We ran r2SCAN on ordered Sc0.125Ga0.875N in #8 and found that its fixed-lattice temperature coefficient of the bandgap dE_g/dT around 300 K using r2SCAN phonons is -0.351 meV/K.
When zinc-blende BP in F-43m is calculated with r2SCAN, the fixed-lattice temperature coefficient of the bandgap dE_g/dT around 300 K using r2SCAN phonons is -0.137 meV/K.
We ran r2SCAN on zinc blende LiF and found that its fixed-lattice temperature coefficient of the bandgap dE_g/dT around 300 K using r2SCAN phonons is -1.396 meV/K.
When chalcopyrite ZnSnP2 is calculated with r2SCAN, the fixed-lattice temperature coefficient of the bandgap dE_g/dT around 300 K using r2SCAN phonons is -0.299 meV/K.
We ran r2SCAN on Ga2SiTe in I-42d and found that its fixed-lattice temperature coefficient of the bandgap dE_g/dT around 300 K using r2SCAN phonons is -0.310 meV/K.
We ran r2SCAN on Bi2Si3O9 in #176 and found that its fixed-lattice temperature coefficient of the bandgap dE_g/dT around 300 K using r2SCAN phonons is -0.841 meV/K.